{"compound": "Co12Mn2MoV", "space_group": "Imm2", "method": "DFT (r2SCAN)", "remark": "doubtful: the cells may be in different spin or electronic states, so their differences needn't come from the stated change", "ΔH_mix relative to VMnCo6 (P-6m2) and MoMnCo6 (P-6m2) [meV/atom]": -81.30}